one Co atom on free-standing graphene with a divacancy whose 4 rim atoms are each terminated by one H, most stable binding configuration | r²SCAN+rVV10 (remark: the spin state depends on the k-mesh) | local magnetic moment on the Co atom from Hirshfeld partitioning: 0.39 μB | net magnetic moment (spin): 1 μB